Simulation summary

## amorphous As2Se3 with one added Co atom, +3 charge state, Fermi level at the middle of the gap, averaged over supercells using the most stable site in each
PBEsol on r2SCAN geometries results
remark: not checked against measurements; a learned potential made the glass; charge or spin leaves the guest in some cells; the guest binds to a flaw of the glass in some cells; this method may prefer other sites
solution energy with respect to elemental bulk Co: 1.46 eV
solution energy referenced to the isolated Co atom: -4.36 eV

## AlRh (Pm-3m, No. 221), Y_Al defect
r2SCAN meta-GGA results
remark: not checked against measurements
Y impurity formation energy, referenced to bulk Y and bulk Al: 1.67 eV

## NbN (P-6m2, No. 187), V_N–F complex, F adjacent to 6 Nb and 8 N, including the cost of creating the vacancy, HF as F source with H2 as by-product, elemental reservoir for the removed N
PBEsol on rescaled r2SCAN geometries results
remark: not checked against measurements
energy of solution ΔE_sol (ZPE not included): 4.59 eV
energy of solution corrected for zero-point vibrations using r2SCAN frequencies: 4.54 eV

## NiSi (Pnma), Hf on Ni's site
PBEsol on r2SCAN geometries results
remark: not checked against measurements
Hf impurity formation energy, referenced to bulk Hf and bulk Ni: 2.39 eV

## TiRu (Pm-3m, No. 221), Sc_Ti defect
RPBE on r2SCAN geometries results
remark: not checked against measurements
Sc impurity formation energy, referenced to bulk Sc and bulk Ti: 0.28 eV

## AlV2C (P63/mmc, No. 194), Re_Al defect
r2SCAN meta-GGA results
remark: not checked against measurements
Re impurity formation energy, referenced to bulk Re and bulk Al: 0.96 eV